First-principles data

* Ru3WNi2Cu2Al8 in Fmmm: HISS+SOC (remark: doubtful: it includes the strain energy of another functional's geometry) alloy formation enthalpy from the Pmmm parent compounds Ru2NiCuAl4 and W2NiCuAl4 100.3 meV atom⁻¹
* RuW3Ni2Cu2Al8 in Fmmm: HISS+SOC (remark: doubtful: it includes the strain energy of another functional's geometry) alloy formation enthalpy from the Pmmm parent compounds Ru2NiCuAl4 and W2NiCuAl4 74.22 meV atom⁻¹